compound, system, functional, remark, onset of the O K-edge absorption (where the cross-section reaches 0.25 Mb) [eV], centroid of the O K-edge absorption (over 528 to 548 eV) [eV], peak energy of the O K-edge absorption (1st of 2 peaks) [eV], peak energy of the O K-edge absorption (2nd of 2 peaks) [eV]
InGaZnO4 quenched into the amorphous state at 270 K ps⁻¹, "O atom (neighbours Ga at 1.78 Å (which has 4 O), Ga at 1.79 Å (5 O)), sample from quench run 6, no defects, structurally rearranged to lower energy, line broadening of 1 eV, absolute energy scale set by the measured peak of ZnO", r²SCAN with a full core hole, such values missed their lab check; a learned potential made the glass, 531.94, 538.48, 534.6, 537.7